BaSrTe₄O₁₂ [Amm2] was studied in r2SCAN (remark: doubtful: the cell and its end members may not have kept one structure), where its BaTe₂O₆–SrTe₂O₆ mixing energy (Cmcm endmembers as reference) equals 1.672 meV/atom.